DFT results

bare Mo(110) versus 4H-SiC(0001), with one H on each top Si atom, initial uptake of MoCl5 with no inhibitor, precursor at 10 Pa by transition-state theory on r²SCAN+rVV10 (no better than guessing on published processes) (remark: this method missed its lab check on sticking probabilities; first steps on ideal surfaces, not a film's selectivity; the limits are for a further step that takes 1 s or no time; this approach missed its lab check on selectivity; uptake on H-terminated SiC is rough; uptake on Mo(110) may be too high) -> lower bound on log10[r(Mo(110))/r(H:SiC)] at 250 °C 16.0, lower bound on log10[r(Mo(110))/r(H:SiC)] at 400 °C 13.4, lower bound on log10[r(Mo(110))/r(H:SiC)] at 550 °C 11.8, upper limit of log10[r(Mo(110))/r(H-terminated SiC)] at 250 °C 20.3, upper limit of log10[r(Mo(110))/r(H-terminated SiC)] at 400 °C 16.8, upper limit of log10[r(Mo(110))/r(H-terminated SiC)] at 550 °C 14.5